Computed values

LAK on r2SCAN geometries gives a Zn atom (bonded to 4 O at 1.92 to 2.04 Å) in low-density a-InGaZnO4 (ρ = 4.75 g/cm³) (defect-free, quenched sample 4) (remark: such values missed their lab check; a learned potential made the glass) a ⁶⁷Zn quadrupolar coupling constant C_Q of 28.7 MHz.